First-principles data

We ran LDA on AgInAsCl (P3m1) (+2% biaxial strain in the (0001) plane) and found that its calculated direct gap E_g,dir is 0.178 eV.
When monoclinic TaNbO5 (P2/m) (-1.5% biaxial strain in (100), no Poisson relaxation) is calculated with GGA-PBEsol (remark: doubtful), the harmonic mean of the directional hole effective masses is 4.707 m₀.